{"compound": "monoclinic Ni₂Mn₃O₈", "space_group": "No. 12", "method": "r²SCAN+U, at 300 K with vibrations", "r2SCAN+U volume at 300 K including vibrational effects [Å3/atom]": 10.08}
{"compound": "triclinic MgV₄O₁₀", "space_group": "No. 2", "method": "r²SCAN+U, at 300 K with vibrations", "r2SCAN+U volume at 300 K including vibrational effects [Å3/atom]": 12.28}